First-principles data

Crystal, Case, Method, Remark, Result
two-atom system of uncharged Cu and Y in free space, "lowest-energy electronic solution found, classical scattering integral over the repulsive part of the pair potential, Y impact on Cu at rest, energy as E_lab", scalar-relativistic r2SCAN, not checked against measurements, Sn(E = 240 eV) 446 eV Å²; Sn(E = 720 eV) 844 eV Å²; Sn(E = 2399 eV) 1600 eV Å²; Sn(E = 7197 eV) 2540 eV Å²
two-atom system of uncharged Li and Xe in free space, "lowest-energy electronic solution found, classical scattering integral over the repulsive part of the pair potential, Xe impact on Li at rest, energy as E_lab", scalar-relativistic r2SCAN, not checked against measurements, Sn(E = 1992 eV) 479 eV Å²; Sn(E = 5975 eV) 722 eV Å²; Sn(E = 19918 eV) 992 eV Å²; Sn(E = 59755 eV) 1170 eV Å²
an isolated pair of neutral F and In atoms, "lowest electronic state found, classical scattering by the repulsive part of the potential, F striking In at rest, by laboratory energy", scalar-relativistic r2SCAN, not checked against measurements, Sn(E = 117 eV) 90.7 eV Å²; Sn(E = 350 eV) 160 eV Å²; Sn(E = 1165 eV) 265 eV Å²; Sn(E = 3496 eV) 368 eV Å²
an isolated pair of neutral In and Sn atoms, "lowest electronic state found, classical scattering by the repulsive part of the potential, Sn striking In at rest, by laboratory energy", scalar-relativistic r2SCAN, not checked against measurements, Sn(E = 203 eV) 553 eV Å²; Sn(E = 610 eV) 1090 eV Å²; Sn(E = 2034 eV) 2050 eV Å²; Sn(E = 6102 eV) 3350 eV Å²
two-atom system of uncharged As and Au in free space, "lowest-energy electronic solution found, classical scattering integral over the repulsive part of the pair potential, As impact on Au at rest, energy as E_lab", scalar-relativistic r2SCAN, not checked against measurements, Sn(E = 138 eV) 264 eV Å²; Sn(E = 414 eV) 523 eV Å²; Sn(E = 1380 eV) 990 eV Å²; Sn(E = 4141 eV) 1640 eV Å²
two-atom system of uncharged B and Xe in free space, "lowest-energy electronic solution found, classical scattering integral over the repulsive part of the pair potential, Xe impact on B at rest, energy as E_lab", scalar-relativistic r2SCAN, not checked against measurements, Sn(E = 1315 eV) 572 eV Å²; Sn(E = 3944 eV) 909 eV Å²; Sn(E = 13146 eV) 1360 eV Å²; Sn(E = 39437 eV) 1700 eV Å²
two-atom system of uncharged Nb and Tl in free space, "lowest-energy electronic solution found, classical scattering integral over the repulsive part of the pair potential, Tl impact on Nb at rest, energy as E_lab", scalar-relativistic r2SCAN, not checked against measurements, Sn(E = 320 eV) 775 eV Å²; Sn(E = 960 eV) 1480 eV Å²; Sn(E = 3200 eV) 2840 eV Å²; Sn(E = 9600 eV) 4730 eV Å²
two-atom system of uncharged Cr and Tl in free space, "lowest-energy electronic solution found, classical scattering integral over the repulsive part of the pair potential, Cr impact on Tl at rest, energy as E_lab", scalar-relativistic r2SCAN, not checked against measurements, Sn(E = 125 eV) 196 eV Å²; Sn(E = 376 eV) 359 eV Å²; Sn(E = 1254 eV) 660 eV Å²; Sn(E = 3763 eV) 1080 eV Å²
two-atom system of uncharged Nb and I in free space, "lowest-energy electronic solution found, classical scattering integral over the repulsive part of the pair potential, Nb impact on I at rest, energy as E_lab", scalar-relativistic r2SCAN, not checked against measurements, Sn(E = 173 eV) 484 eV Å²; Sn(E = 520 eV) 902 eV Å²; Sn(E = 1732 eV) 1620 eV Å²; Sn(E = 5196 eV) 2620 eV Å²
two-atom system of uncharged H and Cl in free space, "lowest-energy electronic solution found, classical scattering integral over the repulsive part of the pair potential, Cl impact on H at rest, energy as E_lab", scalar-relativistic r2SCAN, not checked against measurements, Sn(E = 3617 eV) 142 eV Å²; Sn(E = 10851 eV) 174 eV Å²; Sn(E = 36169 eV) 162 eV Å²; Sn(E = 108506 eV) 126 eV Å²
two-atom system of uncharged C and S in free space, "lowest-energy electronic solution found, classical scattering integral over the repulsive part of the pair potential, S impact on C at rest, energy as E_lab", scalar-relativistic r2SCAN, not checked against measurements, Sn(E = 367 eV) 286 eV Å²; Sn(E = 1101 eV) 438 eV Å²; Sn(E = 3669 eV) 592 eV Å²
an isolated pair of neutral Ne and Ga atoms, "lowest electronic state found, classical scattering by the repulsive part of the potential, Ga striking Ne at rest, by laboratory energy", scalar-relativistic r2SCAN, not checked against measurements, Sn(E = 446 eV) 418 eV Å²; Sn(E = 1337 eV) 739 eV Å²; Sn(E = 4455 eV) 1150 eV Å²; Sn(E = 13365 eV) 1580 eV Å²
two-atom system of uncharged Sr and Pb in free space, "lowest-energy electronic solution found, classical scattering integral over the repulsive part of the pair potential, Sr impact on Pb at rest, energy as E_lab", scalar-relativistic r2SCAN, not checked against measurements, Sn(E = 142 eV) 344 eV Å²; Sn(E = 427 eV) 645 eV Å²; Sn(E = 1423 eV) 1220 eV Å²; Sn(E = 4269 eV) 1990 eV Å²
two-atom system of uncharged Br and Pd in free space, "lowest-energy electronic solution found, classical scattering integral over the repulsive part of the pair potential, Br impact on Pd at rest, energy as E_lab", scalar-relativistic r2SCAN, not checked against measurements, Sn(E = 175 eV) 387 eV Å²; Sn(E = 525 eV) 760 eV Å²; Sn(E = 1751 eV) 1420 eV Å²; Sn(E = 5253 eV) 2220 eV Å²
two-atom system of uncharged Be and P in free space, "lowest-energy electronic solution found, classical scattering integral over the repulsive part of the pair potential, Be impact on P at rest, energy as E_lab", scalar-relativistic r2SCAN, not checked against measurements, Sn(E = 129 eV) 72.9 eV Å²; Sn(E = 387 eV) 104 eV Å²; Sn(E = 1291 eV) 135 eV Å²; Sn(E = 3873 eV) 131 eV Å²
two-atom system of uncharged P and Cs in free space, "lowest-energy electronic solution found, classical scattering integral over the repulsive part of the pair potential, P impact on Cs at rest, energy as E_lab", scalar-relativistic r2SCAN, not checked against measurements, Sn(E = 123 eV) 179 eV Å²; Sn(E = 370 eV) 311 eV Å²; Sn(E = 1233 eV) 506 eV Å²; Sn(E = 3699 eV) 718 eV Å²